{"compound": "tetragonal ordered ScAs0.5Sb0.5", "space_group": "P4/mmm, No. 123", "method": "HISS", "calculated band gap E_g [eV]": 0.00}
{"compound": "tetragonal ordered Zr0.75Ti0.25PtPd2", "space_group": "I4/mmm, No. 139", "method": "EAM (force field)", "shear sound speed (polycrystalline) [km/s]": 1.457, "elastic-constant Debye temperature T_D [K]": 192.4}
{"compound": "triclinic Pb7S3Se2Te2", "space_group": "P1, No. 1", "system": "As substituting for Se (site 2 of 2), substitution level 1/4", "method": "rev-vdW-DF2", "calculated HOMO-LUMO energy gap ΔE_HL [eV]": 0.000}
{"compound": "monoclinic FeNb2O6 (iron(II) niobate)", "space_group": "C2/m, No. 12", "system": "(001)-oriented surface, 17.9 Å thick film", "method": "r2SCAN+rVV10", "highest spin moment of any atom [μ_B]": 3.454}
{"compound": "triclinic Ge3Se5O", "space_group": "P1, No. 1", "method": "SevenNet-0 (machine-learned potential)", "volume per atom [A^3/atom]": 26.7}
{"compound": "FePt3Ni2", "space_group": "Cmmm", "system": "neutral Ni-on-Pt antisite (next to 2 Fe, 6 Ni and 4 Pt), 36-atom cell", "method": "HSE06 hybrid DFT", "remark": "doubtful: the cells may be in different spin or electronic states, so their differences needn't come from the stated change", "mean density of states in a window of roughly ±0.4 eV centred on E_F [states/eV per atom]": 0.290, "spin polarization near E_F [%]": -29.84, "net spin magnetization integrated over the cell [μ_B]": 41.94, "highest spin moment of any atom [μ_B]": 3.676}
{"compound": "trigonal MgMn2O8 (magnesium manganese oxide)", "space_group": "P-3m1, No. 164", "method": "DFT-LDA", "remark": "doubtful", "directionally averaged hole effective mass (harmonic mean) [m0]": 2.495}
{"compound": "cubic Ta3Mn intermetallic", "space_group": "Pm-3n, No. 223", "system": "neutral Mn antisite on the Ta site, 32-atom supercell", "method": "r2SCAN-L", "mean density of states in a window of roughly ±0.4 eV centred on E_F [states/eV per atom]": 1.020}
{"compound": "trigonal Fe2Si (diiron silicide)", "space_group": "P-3m1, No. 164", "system": "Pb substituting for Si, substitution level 1/12", "method": "GGA-PBEsol", "energy of substitution [eV]": 4.58}
{"compound": "CaMgAuIn intermetallic", "system": "(110)-cut slab, film thickness ~12 Å, plane indexed on the ordered lattice, Cd replacing the outermost In atoms", "method": "GGA-PBEsol", "remark": "doubtful", "mean density of states in a window of roughly ±0.2 eV centred on E_F [states/eV per atom]": 0.596}
{"compound": "tetragonal Sc3Ru2Ga intermetallic", "space_group": "P4/mmm, No. 123", "method": "GGA-PBEsol", "bulk modulus K [GPa]": 125}
{"compound": "hexagonal FrScSe2 (francium scandium selenide)", "space_group": "P6_3/mmc, No. 194", "system": "(11-20)-oriented surface, 6.0 Å thick film", "method": "GGA-PBEsol", "valence band maximum below the vacuum level [eV]": 3.78}
{"compound": "orthorhombic Ba2Au3AgGa4 intermetallic", "space_group": "C222, No. 21", "system": "Ca substituting for Ba, substitution level 1/6", "method": "GGA-PBEsol", "energy of substitution [eV]": 0.13}
{"compound": "Y2HfPt3Si4", "space_group": "P-4m2", "system": "Au substituting for Pt (8-fold site), 1 in 9", "method": "BLYP", "mean density of states in a window of roughly ±0.4 eV centred on E_F [states/eV per atom]": 0.349}
{"compound": "tetragonal BaScAu intermetallic", "space_group": "P4/nmm, No. 129", "system": "(100)-oriented surface, 12.0 Å thick film", "method": "r2SCAN+SOC", "remark": "doubtful: it includes the strain energy of another functional's geometry", "surface energy σ [J m⁻²]": 0.76}
{"compound": "tetragonal VRuMo2O10 (vanadium ruthenium molybdenum oxide)", "space_group": "P4, No. 75", "method": "r2SCAN meta-GGA", "mean density of states in a window of roughly ±0.4 eV centred on E_F [states/eV per atom]": 0.191, "spin polarization near E_F [%]": 48.13, "highest spin moment of any atom [μ_B]": 0.692}
{"compound": "tetragonal Sr2SbBr", "space_group": "I4_1/amd, No. 141", "method": "PET-MAD-S 1.6 (machine-learned potential)", "volume per atom [A^3/atom]": 36.7}
{"compound": "monoclinic Au5In intermetallic", "space_group": "P2/m, No. 10", "method": "r2SCAN meta-GGA", "volume per atom [A^3/atom]": 18.1}
{"compound": "tetragonal BaAu3Si (barium gold silicide)", "space_group": "I4mm, No. 107", "system": "neutral Au-site vacancy (9-fold site), relative to the pure elements, supercell of 25 atoms", "method": "HSE06 hybrid DFT", "remark": "doubtful: it includes the strain energy of another functional's geometry", "energy of formation [eV]": 0.60}
{"compound": "tetragonal ZrPdIn2 intermetallic", "space_group": "P4/mmm, No. 123", "system": "neutral In antisite on the Pd site, relative to the pure elements, supercell of 32 atoms", "method": "GGA-PBEsol", "energy of formation [eV]": 2.15}
{"compound": "monoclinic In3Ga3SSe5", "space_group": "Cm, No. 8", "method": "mBEEF", "remark": "doubtful: it includes the strain energy of another functional's geometry", "enthalpy of formation [eV/atom]": -0.58}
{"compound": "rhombohedral Sr2BiNbO6 (strontium bismuth niobium oxide)", "space_group": "R3, No. 146", "system": "neutral native O interstitial, 30-atom supercell", "method": "TASK", "50th-percentile optical transition energy [eV]": 7.755}
{"compound": "trigonal Ti8Al2CN5", "space_group": "P-3m1, No. 164", "system": "O substituting for N (site 3 of 3), x_O = 5%", "method": "GGA-PBEsol", "mean density of states in a window of roughly ±0.4 eV centred on E_F [states/eV per atom]": 0.348}
{"compound": "tetragonal ordered Cd0.25Hg0.375Zn0.375Te", "space_group": "P-4, No. 81", "method": "HSE06 hybrid DFT", "calculated largest eigenvalue gap in the neighborhood of the Fermi level [eV]": 1.014, "calculated HOMO-LUMO energy gap ΔE_HL [eV]": 1.014}
{"compound": "Ge18S18AsSe17", "system": "ultrathin sheet", "method": "DFT-LDA", "mean density of states in a window of roughly ±0.4 eV centred on E_F [states/eV per atom]": 0.239}
{"compound": "tetragonal La4YSn3 intermetallic", "space_group": "I4/mcm, No. 140", "method": "MACE-MPA-0 (machine-learned potential)", "elastic stiffness constant C44 [GPa]": 18.51, "ν (Hill average)": 0.262, "polycrystalline P-wave velocity [km/s]": 3.426, "shear sound speed (polycrystalline) [km/s]": 1.946, "elastic-constant Debye temperature T_D [K]": 204.2}
{"compound": "L12 Pt3Al", "method": "OFR2", "mean density of states in a window of roughly ±0.4 eV centred on E_F [states/eV per atom]": 0.613}
{"compound": "cubic Ag3SbO4", "space_group": "P-43n, No. 218", "method": "MACE-MPA-0 (machine-learned potential)", "shear modulus (VRH average) [GPa]": 8.42, "Young's modulus (Voigt–Reuss–Hill average) [GPa]": 24.32, "elastic stiffness constant C11 [GPa]": 93.83, "elastic stiffness constant C12 [GPa]": 61.60, "elastic stiffness constant C44 [GPa]": 5.28, "maximum zone-centre phonon frequency ω_max of the modelled cell [cm^-1]": 599.9}
{"compound": "hexagonal LaIr2Al3 intermetallic", "space_group": "P6/mmm, No. 191", "system": "Sr substituting for La, substitution level 1/6", "method": "HSE06 hybrid DFT", "remark": "doubtful: it includes the strain energy of another functional's geometry", "energy of substitution [eV]": 1.34}
{"compound": "trigonal HfSn2PtS8 (hafnium tin platinum sulfide)", "space_group": "P3m1, No. 156", "system": "Br substituting for S (site 6 of 8), substitution level 1/24", "method": "rVV10", "remark": "doubtful: the moment doesn't fit the electron count, so bands are partly filled on this k-mesh", "net spin magnetization integrated over the cell [μ_B]": 0.579, "highest spin moment of any atom [μ_B]": 0.060}
{"compound": "tetragonal Co6Pd intermetallic", "space_group": "I4/mmm, No. 139", "method": "GGA-PBEsol", "volume per atom [A^3/atom]": 11.1}
{"compound": "monoclinic SrBiF5 (strontium bismuth fluoride)", "space_group": "C2/c, No. 15", "method": "r2SCAN meta-GGA", "CBM effective mass [m0]": 1.36}